HSE06 ΔSCF on r²SCAN geometries run on non-crystalline In–Ga–Zn oxide with [In]:[Ga]:[Zn] = 4:1:1, O atom (neighbours Ga at 1.91 Å (which has 3 O), Zn at 2.06 Å (4 O), In at 2.11 Å (5 O), In at 2.34 Å (6 O); 3.21 Å from the defect) at interstitial H (charge -1; as H on metal; nearest metals Ga at 1.6 Å, Zn at 1.8 Å, In at 2.5 Å, Zn at 2.7 Å and Ga at 3.1 Å) (remark: not checked against measurements; a learned potential made the glass; usually not the lowest form at this charge; includes a lasting rearrangement of the glass; without the cell's charged background, about 0.2 eV higher per unit of positive charge) finished: core-level O 1s binding-energy shift (relative to its element's mean in the defect-free film) = 0.36 eV
rev-vdW-DF2 run on bare rhodium (111) substrate, band of the symmetric Rh-C stretch of CH2 bonded to C and two Rh (mixed with the skeletal bend at CH2 bonded to C and two Rh; skeletal bend at Rh bonded to C and 9 Rh; one mode per cell) at the reacting site before the step Et* + H* → C2H6 (earlier: C2H6 dissociates at a bond to H), 1.0 nm² supercell (remark: such values missed their lab check in r2SCAN+rVV10) finished: harmonic wavenumber = 406 cm-1
B3LYP-D4/C-PCM with no outer waters run on aqueous [Ru(C6H18N4)(H2O)2]³⁺, octahedral, doublet, ligand bound by 4 amine N; ligand, in any protonation state: triethylenetetramine finished: O-H bond length of the most positive H = 0.972 Å, zero-point energy = 847.4 kJ/mol, coordination number of Ru = 6
r²SCAN with semicore states run on amorphous Ga-Zn oxide (Ga:Zn = 5:1), O atom (bonded to 2 Ga and 1 Zn at 1.84 to 1.97 Å), defect-free, quenched sample 3 (remark: such values missed their lab check; a learned potential made the glass) finished: quadrupole coupling C_Q of ¹⁷O = 5.70 MHz
PBEsol ΔSCF on HSE06 geometries run on cation-terminated In₀.₅Ga₀.₅As(001)/Al₂O₃ heterostructure, Al atom (bonded to 5 O at 1.83 to 1.95 Å and 1 F at 2.10 Å; bonded to the added F; 2.3 Å into the amorphous Al2O3 from the interface) at a Ga dangling bond (backed by two As and one O) with added F (charge 0; at the interface) in a stack (remark: atoms' shifts narrowly missed their lab check; one small model of the interface; the alloy is an ordered stand-in; the frozen core made Al's shifts 12% off in test molecules) finished: core-level Al 2p binding-energy shift (relative to the same atom without the defect) = 0.00 eV, initial-state part of the Al 2p shift (relative to the same atom without the defect) = -0.03 eV, final-state (screening) part of the Al 2p shift (relative to the same atom without the defect) = 0.03 eV
HSE06 run on bixbyite yttrium(III) oxide, Wᵢ defect, lowest-energy state along the hop path (remark: the supercell may bias an open shell's anisotropy; not checked against measurements) finished: lowest principal value of the elastic dipole (positive if it expands the crystal) (charge +2, Fermi level at the valence band top) = 6.5 eV, middle principal value of the elastic dipole (positive if it expands the crystal) (charge +2, Fermi level at the valence band top) = 10.2 eV, highest principal value of the elastic dipole (positive if it expands the crystal) (charge +2, Fermi level at the valence band top) = 13.7 eV
r2SCAN run on Si dangling bond (backed by three Si) with added H near the interface of SiO2 on Si0.75Ge0.25(001) strained to Si, z = 0.8 Å into Si₀.₇₅Ge₀.₂₅, with z = 0 at interface 2 (remark: one site in one model; a lower structure may be missing; the same calculation in HSE06 missed its lab check) finished: binding energy (positive if bound) relative to interstitial H 8.3 Å into the Si0.75Ge0.25 (Fermi level at the VBM of Si0.75Ge0.25) = 2.33 eV, binding energy (positive if bound) relative to interstitial H 8.3 Å into the Si0.75Ge0.25 (Fermi level at mid-gap of Si0.75Ge0.25) = 2.54 eV, binding energy (positive if bound) relative to interstitial H 8.3 Å into the Si0.75Ge0.25 (Fermi level at the CBM of Si0.75Ge0.25) = 2.12 eV
r²SCAN+rVV10 run on La₂Si₂O₇ in non-crystalline form, reaction Si-O + NH3 → Si-NH2 + H-O of one molecule with one Si-O bond, breaking one 1.64 Å bond picked to give a low-energy product, where the target Si has 4 bonds to O and the outgoing O has 1 to Si and 2 to La, the breaking one meeting the others at 86° and 165° (remark: this method missed its lab check on reaction energies; a learned potential made the glass; other bonds change too; the search is unsure in glasses with a metal) finished: free energy of reaction (each gas at 1 bar, 25 °C) = 0.28 eV, free energy of reaction (each gas at 1 bar, 400 °C) = 0.92 eV, free energy of reaction (each gas at 1 bar, 900 °C) = 1.74 eV
HSE06 run on diamond-cubic Ge [Fd-3m], Ru on Ge's site, at the measured lattice, charge -1, spin 1/2, about C3v symmetry (remark: sensitive to the k-mesh) finished: net spin on all the Ge atoms = 0.57 electrons, net spin on all the Ru atoms = 0.43 electrons
r²SCAN ΔSCF on r²SCAN+rVV10 geometries run on clean Si(100)-p(2×2) surface with asymmetric dimers, Si atom (in Cl3Si; bonded to 3 Cl, and to Si of the surface) of the adsorbed product of the step SiCl3* → SiCl2* + Cl* (earlier: Si2Cl6 dissociates at its bond to SiCl3; SiCl3 = trichlorosilyl), coverage 0.85 × 10¹⁴ cm⁻² (remark: its lab check passed, but had no case like this; the product may have lower forms) finished: core-level Si 2p3/2 binding energy (from the vacuum level of the adsorbate-free surface, calibrated to one measured line) = 107.37 eV, core-level Si 2p3/2 binding-energy shift (relative to the substrate's own line) = 3.13 eV, initial-state part of the Si 2p3/2 shift (relative to the substrate's own line) = 2.26 eV, final-state (screening) part of the Si 2p3/2 shift (relative to the substrate's own line) = 0.87 eV
HSE06 at r²SCAN's lattice run on β-gallia, Be_Ga-Fe_Ga, charge 0, at a 6-fold site of Ga and a 4-fold site of Ga, C1 symmetry, local vibrational mode: the highest of 2 (remark: its lab check passed, but had no case like this) finished: harmonic wavenumber = 918 cm-1
r2SCAN run on AlN (aluminium nitride) [P6₃mc, No. 186], Ge substituting for Al at an a-type threading edge dislocation (TED), Burgers vector 1/3⟨11-20⟩, line along [0001], glide plane (1-100), core structure: 4 ring, one defect per 10.0 Å of line (remark: this method missed its lab check in Si; the clean core has a lower form, which was corrected for; the core shifts or is rebuilt, so it depends on the defects' spacing) finished: binding energy to the dislocation (positive if they attract, Fermi level 0.56 eV above the valence band) = 0.30 eV, binding energy to the dislocation (positive if they attract, Fermi level 3.09 eV above the valence band) = 2.60 eV